{"formula": "Si3GeC4", "sg": "Cm", "xc": "GFN1-xTB (tight binding)", "calculated band gap [eV]": 2.49}
{"formula": "Ti2Ni", "sg": "I4/mcm, #140", "xc": "HSE06 hybrid DFT", "calculated band gap [eV]": 0.00}